We ran LAK on hexagonal Au1 K2 (#191) (at the lattice parameters of K₂Cu) and found that its theoretical band gap Eg is 0.00 eV.
We ran r²SCAN on Y2Zn2Cu (C2/m) (on the lattice of La2Zn2Cu) and found that its theoretical band gap Eg is 0.00 eV.
When trigonal Ag1 Co3 Ir2 (#156) is calculated with GGA-PBEsol, the theoretical band gap Eg is 0.00 eV.
We ran HSE12s on trigonal ordered TaSnS₃.₅Se₀.₅ (#156) and found that its theoretical band gap Eg is 0.00 eV.
We ran PBEsol+DMFT on monoclinic B8 Cr1 Mn1 (#10) and found that its theoretical band gap Eg is 0.00 eV.
When monoclinic As3 Ge1 In1 Zn1 (#8) (-1.5% biaxial strain parallel to (001)) is calculated with HSE (remark: doubtful), the theoretical band gap Eg is 0.36 eV.
We ran M06-SX on orthorhombic Be4 Cd1 S3 Te2 (#44) (+2.25% [001]/[100] shear strain) and found that its theoretical band gap Eg is 1.66 eV.
When GeI3 (R-3) (+1.5% biaxial strain in the (10-10) plane) is calculated with HSE06+D3, the theoretical band gap Eg is 2.92 eV.
We ran HSE on Ti4VAl3 (I4/mmm) (on the lattice of Ti4VGa3) and found that its theoretical band gap Eg is 0.00 eV.
We ran PBE0 on gamma-MgH₂ (+1.6% strain along the [010] axis, no transverse cell relaxation) and found that its theoretical band gap Eg is 5.54 eV.
We ran r2SCAN+D3(BJ) on triclinic C₂₆H₈Cl₂F₁₄N₂O₄ (#2) and found that its theoretical band gap Eg is 1.97 eV.
We ran HSE on BaTi2HfO6 (P4/mmm) and found that its theoretical band gap Eg is 0.00 eV.